Relaxed structures from a DFT study of interstitial O near the interface of monoclinic HfO2(001) on amorphous SiO2

They can include metastable forms and reference structures, such as a clean host or a free molecule. Learned potentials proposed many of the starting structures, and made any amorphous part.

A periodic cell (Hf50O179Si39, charge +1, net moment 1 μB), relaxed in r2SCAN:
268
Lattice="11.4649 0 0 0.1224 11.5557 0 0 0 26.6217" pbc="T T T"
O 0.556 4.053 0.043
O 10.518 1.811 0.108
O 1.022 6.71 0.084
O 2.863 8.593 0.104
O 8.035 8.806 0.122
O 3.469 11.269 0.099
O 6.047 4.14 0.3
O 2.746 2.241 0.48
O 9.607 5.132 0.547
O 0.563 9.259 0.526
O 7.474 0.24 0.603
O 5.535 6.999 0.729
Hf 5.685 11.405 0.687
Hf 3.637 6.778 0.947
Hf 10.002 9.137 1.08
Hf 0.779 2.215 1.243
Hf 7.637 4.491 1.256
Hf 9.092 0.855 1.422
Hf 4.651 3.149 1.375
Hf 0.137 5.577 1.567
Hf 2.407 10.08 1.57
O 3.591 4.902 1.744
Hf 6.852 8.011 1.708
O 1.194 0.299 1.794
O 8.26 2.701 1.799
O 10.504 7.314 1.859
O 5.872 9.74 1.902
O 5.453 1.436 2.355
O 10.123 10.715 2.375
O 0.903 3.766 2.54
O 7.744 6.17 2.461
O 3.304 8.343 2.566
O 10.804 1.743 2.751
O 6.261 4.026 2.83
O 1.647 6.287 2.782
O 8.614 8.7 2.76
O 3.844 10.952 2.791
O 3.508 2.846 3.22
O 10.354 5.141 3.24
O 8.137 0.576 3.292
O 1.231 9.729 3.265
O 5.883 7.582 3.488
Hf 0.225 0.016 3.681
Hf 7.123 2.311 3.712
Hf 2.603 4.629 3.696
Hf 9.48 6.962 3.712
Hf 4.832 9.356 3.768
Hf 3.966 1.052 4.044
Hf 1.775 7.93 4.134
Hf 8.642 10.322 4.142
Hf 10.854 3.364 4.168
Hf 6.305 5.693 4.194
O 1.936 0.783 4.418
O 8.845 3.055 4.493
O 4.307 5.395 4.469
O 11.213 7.597 4.501
O 6.645 10.033 4.475
O 5.859 1.32 5.036
O 10.539 10.568 5.039
O 1.31 3.646 5.099
O 8.22 5.938 5.11
O 3.65 8.255 5.163
O 11.152 1.48 5.343
O 6.595 3.787 5.387
O 2.05 6.092 5.396
O 8.945 8.393 5.382
O 4.367 10.736 5.355
O 3.591 2.051 5.903
O 1.358 8.97 5.911
O 8.269 11.305 5.947
O 10.492 4.379 5.965
O 5.95 6.591 6.056
Hf 1.588 1.744 6.307
Hf 10.845 8.625 6.342
Hf 6.263 10.962 6.327
Hf 8.474 4.059 6.362
Hf 3.916 6.36 6.388
Hf 9.905 0.426 6.728
Hf 5.31 2.755 6.734
Hf 0.77 5.066 6.796
Hf 7.699 7.352 6.805
Hf 3.099 9.655 6.758
O 2.133 11.448 7.04
O 8.962 2.239 7.127
O 4.36 4.537 7.137
O 6.707 9.124 7.103
O 11.305 6.857 7.21
O 10.878 10.273 7.637
O 6.203 1.049 7.663
O 1.651 3.352 7.713
O 8.573 5.651 7.769
O 4 7.953 7.77
O 4.774 10.518 7.938
O 0.095 1.291 7.952
O 7.011 3.627 7.998
O 2.437 5.919 8.034
O 9.348 8.193 8.034
O 8.832 0.088 8.528
O 4.272 2.434 8.545
O 2 9.299 8.507
O 11.157 4.714 8.622
O 6.669 7.037 8.689
Hf 7.909 1.877 8.918
Hf 1.085 11.116 8.889
Hf 3.319 4.214 8.989
Hf 5.663 8.806 8.959
Hf 10.227 6.518 9.078
Hf 4.698 0.599 9.301
Hf 0.159 2.899 9.385
Hf 9.379 9.829 9.368
Hf 7.098 5.208 9.452
Hf 2.494 7.557 9.468
O 2.702 0.253 9.669
O 7.389 9.54 9.724
O 9.635 2.448 9.864
O 5.092 4.893 9.862
O 0.528 7.104 9.915
O 11.262 10.13 10.203
O 6.592 0.841 10.255
O 2.026 3.178 10.306
O 8.969 5.384 10.404
O 4.435 7.734 10.397
O 0.457 0.995 10.547
O 7.332 3.294 10.541
O 5.134 10.233 10.518
O 2.829 5.607 10.639
O 9.69 7.923 10.726
O 4.316 1.617 11.077
O 2.115 8.84 11.11
O 8.97 10.951 11.141
O 11.254 3.869 11.264
Hf 2.308 1.209 11.541
O 6.717 6.107 11.523
Hf 9.216 3.625 11.603
Hf 4.71 5.916 11.645
Hf 7.06 10.458 11.612
Hf 0.117 8.247 11.718
Hf 6.132 2.191 11.805
Hf 10.754 11.533 11.839
Hf 3.859 9.465 11.914
Hf 1.556 4.592 12.048
Hf 8.417 7.026 12.387
O 7.522 8.752 12.369
O 3.03 11.143 12.354
O 5.007 3.851 12.489
O 1.469 6.875 12.575
O 11.005 9.829 12.71
O 9.644 1.66 12.789
O 7.217 0.665 12.88
O 2.539 2.887 12.853
O 4.014 7.705 13.008
O 0.707 0.661 13.14
O 7.609 3.07 13.054
O 9.355 4.933 13.101
O 5.465 10.503 13.09
O 10.49 7.065 13.168
O 3.288 5.389 13.281
Si 3.999 3.094 13.55
O 4.78 1.587 13.61
Si 8.258 1.702 13.65
Si 2.719 6.883 13.602
O 0.478 4.778 13.667
Si 10.589 5.582 13.952
Si 5.039 0.039 14.252
O 1.607 9.828 14.263
O 8.1 6.938 14.364
Si 0.847 11.299 14.466
O 10.796 11.047 15.037
O 3.893 3.516 15.058
O 2.297 7.406 15.077
O 3.937 11.01 15.087
O 8.221 1.671 15.27
O 6.149 0.246 15.392
Si 1.598 8.801 15.536
O 8.942 9.153 15.545
O 10.408 5.393 15.551
O 1.541 0.424 15.71
Si 8.24 7.687 15.769
O 11.506 8.648 15.922
Si 10.347 9.799 15.988
Si 6.908 1.387 16.233
Si 2.909 11.12 16.314
O 6.018 2.744 16.421
O 6.771 7.838 16.404
Si 4.627 3.592 16.482
O 2.422 9.604 16.694
O 4.806 5.171 16.758
O 9.066 6.948 16.985
Si 10.275 5.883 17.086
O 3.555 2.985 17.515
O 10.262 10.359 17.485
O 3.441 0.326 17.567
O 0.191 6.583 17.561
O 7.237 0.786 17.696
O 4.584 7.719 17.661
Si 6.1 8.319 17.775
O 6.357 9.903 17.844
Si 4.226 6.15 17.917
O 2.649 5.969 18.114
O 10.025 4.73 18.244
Si 3.109 1.702 18.369
O 1.534 1.718 18.695
Si 7.07 11.078 18.698
Si 1.24 6.382 18.765
Si 10.1 10.6 19.059
O 5.008 5.658 19.246
O 6.678 7.703 19.179
O 8.503 10.685 19.365
O 10.77 0.391 19.457
O 1.411 7.746 19.599
O 4.023 1.745 19.684
Si 10.734 4.409 19.701
O 0.669 5.226 19.742
Si 0.416 1.489 19.848
O 10.801 9.39 19.887
O 5.981 11.373 19.852
O 11.054 2.86 19.986
Si 6.168 6.438 20.043
O 7.409 5.463 20.335
O 1.864 10.169 20.422
Si 0.79 8.944 20.457
Si 4.868 0.789 20.662
O 9.816 4.86 20.966
O 1.225 1.031 21.204
O 3.734 0.008 21.545
O 5.893 1.702 21.501
O 5.482 6.822 21.478
Si 8.34 5 21.568
Si 2.254 11.27 21.56
O 5.206 4.178 21.946
O 0.624 8.503 22.018
O 7.746 3.592 22.17
Si 6.242 2.998 22.363
Si 5.014 5.682 22.523
O 8.284 6.148 22.744
O 1.817 10.624 23.006
O 3.531 5.836 23.084
Si 0.795 9.392 23.354
O 5.949 5.776 23.847
O 10.829 9.983 23.787
O 6.012 2.49 23.897
Si 7.345 6.521 24.018
O 1.665 4.807 24.332
O 10.012 0.752 24.363
O 11.451 2.841 24.4
O 7.085 8.072 24.357
O 8.263 10.348 24.449
Si 3.205 5.195 24.542
O 3.498 1.384 24.579
O 9.677 7.884 24.641
O 1.266 8.46 24.597
O 10.592 5.233 24.694
Si 9.785 10.762 24.724
Si 4.757 2.412 24.887
O 4.048 3.858 24.925
Si 0.38 4.26 25.047
Si 11.118 1.515 25.214
Si 7.298 9.371 25.32
O 8.018 5.832 25.36
O 1.109 0.87 25.673
Si 9.57 5.839 25.734
O 3.441 6.223 25.717
O 5.971 10.141 25.766
O 10.052 7.496 25.879
Si 2.736 1.008 25.961
Si 1.377 8.199 26.179
O 10.001 10.672 26.333
O 5.187 1.801 26.355

A periodic cell (Hf50O179Si39, charge +2), relaxed in r2SCAN:
268
Lattice="11.4649 0 0 0.1224 11.5557 0 0 0 26.6217" pbc="T T T"
O 0.562 4.047 0.034
O 0.893 6.711 0.003
O 10.508 1.802 0.108
O 2.84 8.547 0.125
O 8.042 8.81 0.135
O 3.463 11.258 0.093
O 6.06 4.133 0.306
O 2.761 2.236 0.5
O 9.619 5.133 0.541
O 0.566 9.26 0.524
O 7.474 0.227 0.612
O 5.558 7.003 0.697
Hf 5.686 11.4 0.696
Hf 3.675 6.782 0.988
Hf 10.009 9.137 1.088
Hf 0.781 2.206 1.233
Hf 7.65 4.485 1.256
Hf 9.094 0.85 1.423
Hf 4.662 3.142 1.381
Hf 0.129 5.567 1.56
Hf 2.405 10.073 1.566
Hf 6.862 8.007 1.712
O 1.195 0.291 1.795
O 8.266 2.694 1.805
O 3.626 4.903 1.769
O 10.508 7.313 1.871
O 5.879 9.733 1.913
O 5.46 1.43 2.363
O 10.128 10.713 2.382
O 0.911 3.764 2.533
O 7.75 6.166 2.463
O 3.317 8.344 2.573
O 10.811 1.74 2.75
O 1.663 6.296 2.744
O 6.273 4.021 2.835
O 8.617 8.695 2.769
O 3.849 10.949 2.789
O 3.516 2.842 3.23
O 10.357 5.133 3.236
O 8.141 0.57 3.298
O 1.236 9.722 3.269
O 5.872 7.566 3.477
Hf 0.228 0.012 3.68
Hf 7.129 2.304 3.715
Hf 2.608 4.624 3.686
Hf 9.485 6.957 3.713
Hf 4.838 9.352 3.768
Hf 3.969 1.046 4.044
Hf 1.777 7.925 4.133
Hf 8.646 10.318 4.145
Hf 10.859 3.357 4.163
Hf 6.309 5.684 4.193
O 1.939 0.778 4.42
O 8.85 3.05 4.497
O 4.31 5.388 4.476
O 11.22 7.589 4.506
O 6.65 10.021 4.483
O 5.862 1.313 5.043
O 10.544 10.56 5.045
O 1.312 3.638 5.098
O 8.221 5.932 5.113
O 3.652 8.25 5.166
O 11.154 1.474 5.343
O 6.598 3.78 5.391
O 2.049 6.085 5.384
O 8.949 8.385 5.386
O 4.368 10.729 5.36
O 3.594 2.041 5.912
O 1.363 8.96 5.922
O 10.495 4.377 5.964
O 8.272 11.3 5.954
O 5.952 6.591 6.057
Hf 1.591 1.74 6.302
Hf 10.847 8.622 6.341
Hf 6.266 10.959 6.327
Hf 8.478 4.055 6.36
Hf 3.92 6.357 6.379
Hf 9.908 0.423 6.726
Hf 5.315 2.749 6.731
Hf 0.771 5.061 6.788
Hf 7.702 7.348 6.803
Hf 3.104 9.652 6.758
O 2.128 11.44 7.042
O 8.966 2.237 7.132
O 4.36 4.532 7.137
O 6.708 9.119 7.109
O 11.305 6.852 7.211
O 10.882 10.27 7.646
O 6.207 1.045 7.67
O 1.652 3.352 7.714
O 8.575 5.649 7.774
O 4.001 7.948 7.775
O 4.775 10.515 7.942
O 0.096 1.293 7.953
O 7.012 3.625 8
O 2.437 5.919 8.031
O 9.351 8.192 8.036
O 8.839 0.089 8.535
O 2.012 9.3 8.532
O 4.278 2.432 8.551
O 11.159 4.712 8.627
O 6.669 7.033 8.695
Hf 7.91 1.875 8.917
Hf 1.083 11.117 8.885
Hf 3.322 4.207 8.976
Hf 5.666 8.801 8.956
Hf 10.229 6.515 9.071
Hf 4.7 0.595 9.298
Hf 0.156 2.895 9.38
Hf 7.099 5.202 9.447
Hf 9.384 9.829 9.363
Hf 2.494 7.541 9.455
O 2.701 0.259 9.665
O 7.393 9.544 9.722
O 9.636 2.45 9.873
O 5.089 4.894 9.862
O 0.523 7.115 9.916
O 11.27 10.118 10.216
O 6.592 0.836 10.262
O 2.029 3.167 10.306
O 8.967 5.391 10.414
O 4.423 7.734 10.407
O 0.455 0.993 10.543
O 7.332 3.293 10.543
O 5.138 10.227 10.519
O 2.821 5.6 10.635
O 9.678 7.931 10.727
O 4.316 1.606 11.084
O 2.112 8.82 11.142
O 8.973 10.953 11.14
O 11.261 3.858 11.278
Hf 2.31 1.207 11.533
O 6.713 6.101 11.527
Hf 9.216 3.627 11.606
Hf 4.712 5.904 11.647
Hf 7.061 10.478 11.6
Hf 0.095 8.274 11.711
Hf 6.135 2.195 11.81
Hf 10.749 11.553 11.841
Hf 3.89 9.442 11.922
Hf 1.575 4.574 12.021
O 7.503 8.748 12.344
O 3.039 11.12 12.332
Hf 8.416 7.021 12.363
O 5 3.844 12.493
O 1.475 6.916 12.57
O 10.985 9.848 12.719
O 9.649 1.665 12.8
O 7.22 0.673 12.882
O 2.537 2.88 12.852
O 4.03 7.692 13.026
O 0.728 0.651 13.126
O 7.618 3.077 13.053
O 9.368 4.95 13.099
O 5.466 10.504 13.086
O 10.488 7.094 13.162
O 3.272 5.388 13.268
O 4.774 1.578 13.617
Si 3.997 3.083 13.558
Si 2.726 6.882 13.616
Si 8.259 1.709 13.66
O 0.511 4.863 13.651
Si 10.591 5.618 13.95
Si 5.043 0.033 14.263
O 8.094 6.964 14.345
O 1.603 9.822 14.254
Si 0.856 11.299 14.464
O 10.804 11.062 15.034
O 3.892 3.528 15.057
O 2.285 7.402 15.08
O 3.943 10.984 15.085
O 8.22 1.675 15.277
O 6.158 0.24 15.393
O 10.414 5.406 15.54
Si 1.587 8.801 15.537
O 8.937 9.173 15.525
O 1.56 0.428 15.694
Si 8.234 7.711 15.764
O 11.492 8.654 15.908
Si 10.341 9.813 15.982
Si 6.907 1.386 16.243
Si 2.916 11.115 16.315
O 6.011 2.738 16.415
O 6.767 7.858 16.396
Si 4.624 3.592 16.487
O 2.41 9.604 16.691
O 4.811 5.168 16.767
O 9.064 6.96 16.962
Si 10.274 5.897 17.08
O 3.546 2.982 17.509
O 10.251 10.366 17.478
O 3.45 0.324 17.559
O 0.186 6.602 17.552
O 4.577 7.718 17.647
O 7.231 0.786 17.703
Si 6.089 8.325 17.774
O 6.342 9.909 17.849
Si 4.217 6.152 17.917
O 2.638 5.968 18.092
O 10.019 4.742 18.228
Si 3.103 1.698 18.364
O 1.526 1.702 18.676
Si 7.061 11.078 18.709
Si 1.238 6.391 18.755
Si 10.093 10.601 19.057
O 6.665 7.703 19.175
O 4.982 5.672 19.26
O 8.495 10.677 19.365
O 10.757 0.393 19.453
O 1.423 7.756 19.582
O 4.013 1.745 19.68
Si 10.728 4.416 19.686
O 0.659 5.239 19.731
Si 0.407 1.492 19.833
O 10.803 9.388 19.874
O 5.977 11.38 19.864
O 11.051 2.867 19.957
Si 6.151 6.446 20.051
O 7.391 5.468 20.335
Si 0.794 8.95 20.442
O 1.859 10.182 20.413
Si 4.857 0.796 20.667
O 9.806 4.86 20.948
O 1.215 1.046 21.192
O 5.872 1.719 21.505
O 5.474 6.833 21.49
O 3.721 0.018 21.551
Si 8.334 5.002 21.557
Si 2.24 11.286 21.552
O 5.192 4.194 21.981
O 0.634 8.501 22.002
O 7.738 3.599 22.166
Si 6.234 3.009 22.37
Si 5.013 5.703 22.549
O 8.294 6.149 22.736
O 1.786 10.645 22.997
O 3.542 5.872 23.141
Si 0.792 9.39 23.336
O 10.808 9.946 23.775
O 6.024 2.491 23.905
O 5.96 5.801 23.865
Si 7.37 6.52 24.015
O 1.68 4.739 24.307
O 10.035 0.726 24.351
O 11.4 2.849 24.397
O 7.115 8.074 24.363
O 8.251 10.371 24.459
O 3.505 1.397 24.587
Si 3.197 5.178 24.567
O 1.287 8.483 24.586
O 10.616 5.262 24.683
O 9.634 7.931 24.661
Si 9.785 10.746 24.722
Si 4.773 2.413 24.897
O 4.078 3.868 24.957
Si 0.377 4.256 25.036
Si 11.111 1.517 25.212
Si 7.311 9.374 25.33
O 8.035 5.824 25.357
O 1.114 0.907 25.689
Si 9.587 5.843 25.727
O 3.344 6.181 25.787
O 5.972 10.12 25.784
O 10.022 7.519 25.881
Si 2.745 1.014 25.968
Si 1.358 8.194 26.162
O 10.005 10.661 26.332
O 5.197 1.791 26.363

A periodic cell (Hf50O179Si39, charge +2), relaxed in r2SCAN:
268
Lattice="11.4649 0 0 0.1224 11.5557 0 0 0 26.6217" pbc="T T T"
O 7.88 8.785 0.022
O 10.472 1.839 0.106
O 0.541 4.097 0.069
O 2.853 8.696 0.088
O 3.443 11.353 0.109
O 1.158 6.772 0.229
O 6.156 4.278 0.329
O 9.669 5.314 0.548
O 0.553 9.348 0.478
O 2.753 2.31 0.551
O 5.427 7.032 0.741
O 7.305 0.134 0.819
Hf 3.514 6.83 0.94
Hf 9.992 9.03 0.992
Hf 5.311 0.031 1.062
Hf 0.756 2.261 1.23
Hf 7.783 4.517 1.252
Hf 9.103 0.793 1.41
Hf 4.723 3.33 1.414
Hf 0.135 5.6 1.603
Hf 2.353 10.123 1.554
O 3.564 4.958 1.748
Hf 6.787 7.994 1.671
O 1.162 0.335 1.778
O 8.256 2.672 1.781
O 5.777 9.708 1.82
O 10.626 7.386 2.002
O 5.46 1.526 2.436
O 10.12 10.714 2.399
O 7.739 6.19 2.462
O 0.9 3.786 2.568
O 3.262 8.412 2.567
O 10.764 1.764 2.732
O 8.589 8.701 2.682
O 3.917 11.066 2.704
O 6.293 4.048 2.836
O 1.66 6.307 2.841
O 10.316 5.143 3.238
O 8.115 0.582 3.28
O 3.559 2.919 3.266
O 1.241 9.776 3.284
O 5.877 7.611 3.493
Hf 0.188 0.039 3.671
Hf 7.145 2.343 3.731
Hf 2.595 4.661 3.736
Hf 9.478 6.996 3.713
Hf 4.814 9.363 3.75
Hf 3.936 1.121 4.099
Hf 8.652 10.31 4.105
Hf 10.857 3.379 4.173
Hf 6.311 5.716 4.195
Hf 1.755 7.958 4.152
O 1.922 0.821 4.408
O 6.629 10.073 4.418
O 8.853 3.069 4.502
O 4.314 5.428 4.474
O 11.21 7.586 4.562
O 10.534 10.577 5.046
O 5.856 1.353 5.058
O 1.306 3.66 5.121
O 8.221 5.955 5.123
O 3.643 8.274 5.158
O 11.137 1.494 5.336
O 4.346 10.753 5.326
O 6.602 3.81 5.395
O 2.055 6.103 5.426
O 8.928 8.42 5.353
O 3.578 2.062 5.945
O 1.351 8.982 5.938
O 8.261 11.315 5.918
O 10.492 4.397 5.971
O 5.95 6.609 6.059
Hf 1.565 1.757 6.318
Hf 6.261 10.981 6.298
Hf 8.478 4.079 6.373
Hf 3.921 6.372 6.394
Hf 10.835 8.634 6.353
Hf 9.889 0.432 6.722
Hf 5.325 2.771 6.748
Hf 0.767 5.081 6.812
Hf 7.696 7.364 6.801
Hf 3.098 9.672 6.758
O 2.118 11.457 7.034
O 8.954 2.249 7.126
O 4.358 4.547 7.141
O 6.698 9.137 7.079
O 11.307 6.871 7.236
O 10.874 10.288 7.648
O 6.206 1.051 7.665
O 1.645 3.361 7.727
O 8.572 5.662 7.782
O 3.996 7.966 7.769
O 0.085 1.304 7.949
O 4.769 10.532 7.921
O 7.007 3.636 8.004
O 2.439 5.926 8.05
O 9.341 8.207 8.019
O 8.822 0.094 8.519
O 2.012 9.315 8.529
O 4.288 2.447 8.56
O 11.151 4.72 8.637
O 6.664 7.047 8.686
Hf 7.904 1.882 8.919
Hf 5.659 8.816 8.944
Hf 1.078 11.127 8.887
Hf 3.32 4.216 8.989
Hf 10.224 6.528 9.081
Hf 4.698 0.602 9.296
Hf 0.154 2.902 9.39
Hf 9.384 9.838 9.362
Hf 7.094 5.217 9.459
Hf 2.491 7.557 9.462
O 2.698 0.271 9.657
O 7.39 9.552 9.706
O 9.631 2.449 9.868
O 5.088 4.896 9.866
O 0.526 7.112 9.924
O 11.271 10.126 10.213
O 6.591 0.841 10.259
O 2.03 3.173 10.312
O 8.965 5.399 10.426
O 4.427 7.741 10.398
O 0.454 0.997 10.549
O 7.33 3.298 10.547
O 5.133 10.234 10.505
O 2.826 5.605 10.646
O 9.682 7.941 10.709
O 4.316 1.605 11.085
O 2.113 8.823 11.138
O 8.973 10.959 11.13
O 11.257 3.853 11.277
Hf 2.312 1.201 11.538
O 6.707 6.1 11.514
Hf 9.213 3.616 11.611
Hf 7.062 10.47 11.593
Hf 4.707 5.902 11.655
Hf 0.104 8.267 11.715
Hf 6.133 2.19 11.814
Hf 10.751 11.544 11.847
Hf 3.888 9.438 11.915
Hf 1.577 4.569 12.028
Hf 8.413 7.012 12.35
O 7.513 8.743 12.331
O 3.036 11.116 12.329
O 5.001 3.837 12.508
O 1.472 6.905 12.584
O 10.977 9.836 12.719
O 9.645 1.654 12.804
O 7.217 0.66 12.88
O 2.538 2.87 12.858
O 4.03 7.678 13.01
O 0.719 0.634 13.142
O 7.614 3.064 13.062
O 9.368 4.928 13.1
O 10.48 7.075 13.142
O 5.469 10.489 13.073
O 3.275 5.374 13.279
O 4.776 1.563 13.617
Si 3.995 3.069 13.569
O 0.506 4.829 13.647
Si 2.729 6.871 13.615
Si 8.255 1.693 13.665
Si 10.597 5.603 13.933
Si 5.044 0.013 14.253
O 8.059 6.908 14.319
O 1.607 9.8 14.256
Si 0.857 11.275 14.475
O 3.878 3.482 15.078
O 2.314 7.385 15.087
O 3.943 10.952 15.066
O 10.812 11.02 15.061
O 8.214 1.645 15.282
O 6.155 0.206 15.39
O 10.436 5.415 15.524
Si 1.601 8.777 15.536
O 8.95 9.095 15.466
O 1.571 0.404 15.702
Si 8.21 7.656 15.734
O 11.507 8.601 15.897
Si 10.337 9.742 15.961
Si 6.902 1.344 16.25
Si 2.932 11.089 16.309
O 6.009 2.698 16.428
O 6.746 7.84 16.363
Si 4.621 3.552 16.504
O 2.416 9.583 16.695
O 4.803 5.13 16.774
O 9.014 6.895 16.947
Si 10.249 5.86 17.066
O 3.505 0.288 17.542
O 10.184 10.241 17.469
O 3.564 2.943 17.551
O 0.119 6.594 17.61
O 7.218 0.728 17.708
O 4.572 7.675 17.651
Si 6.091 8.26 17.767
Si 4.189 6.116 17.914
O 6.336 9.842 17.881
O 10.014 4.638 18.145
O 2.603 5.963 18.051
Si 3.133 1.636 18.378
O 1.552 1.588 18.665
Si 7.05 11.024 18.721
Si 1.205 6.305 18.765
Si 10.066 10.48 19.046
O 6.687 7.584 19.137
O 4.922 5.623 19.27
O 10.791 0.238 19.418
O 8.48 10.622 19.384
Si 10.729 4.268 19.585
O 0.677 5.056 19.647
O 4.012 1.673 19.718
O 1.363 7.595 19.709
Si 0.41 1.362 19.792
O 11.017 2.714 19.855
O 10.74 9.247 19.862
O 5.976 11.33 19.884
Si 6.16 6.334 20.017
O 7.37 5.302 20.254
O 1.787 10.047 20.445
Si 0.709 8.828 20.492
Si 4.821 0.692 20.705
O 9.806 4.7 20.842
O 1.19 0.942 21.177
Si 8.339 4.817 21.451
O 5.554 6.723 21.486
O 3.793 11.43 21.533
Si 2.187 11.168 21.555
O 5.787 1.56 21.65
O 5.217 4.084 21.98
O 7.745 3.42 22.075
O 0.487 8.451 22.064
Si 6.239 2.893 22.398
Si 5.068 5.598 22.541
O 8.368 5.953 22.632
O 1.728 10.564 23.016
O 3.592 5.79 23.111
Si 0.758 9.301 23.403
O 6.045 5.682 23.842
Si 7.478 6.367 23.906
O 6.096 2.495 23.982
O 10.835 9.819 24.039
O 7.292 7.971 24.067
O 10.105 0.718 24.334
O 11.206 3.018 24.431
O 1.752 4.634 24.376
O 8.327 10.319 24.406
O 3.58 1.46 24.645
Si 3.245 5.183 24.577
O 1.344 8.355 24.58
O 10.79 5.559 24.782
Si 9.822 10.779 24.798
Si 4.846 2.468 24.982
O 4.166 3.924 25.043
Si 0.363 4.37 25.073
Si 7.479 9.158 25.102
Si 11.077 1.636 25.202
O 8.193 5.898 25.286
O 5.915 9.824 25.413
O 6.11 11.138 25.625
O 1.118 1.092 25.657
O 3.419 6.28 25.697
Si 9.709 6.2 25.782
Si 2.744 1.133 25.992
O 10.063 7.743 26.004
Si 1.368 8.236 26.177
O 9.847 10.8 26.432
O 5.219 1.924 26.492
